Simulation summary

orthorhombic Li$_5$Sc$_3$ in Cmmm; PET-OMAD-S (machine-learned potential); VRH shear modulus G: 12.19 GPa; E$_{Hill}$: 31.91 GPa; Poisson's ratio ν$_H$ in the Hill approximation: 0.309; aggregate compressional wave velocity V$_P$: 5.071 km s⁻¹; polycrystalline transverse sound velocity: 2.666 km s⁻¹; Debye temperature (elastic): 324.2 K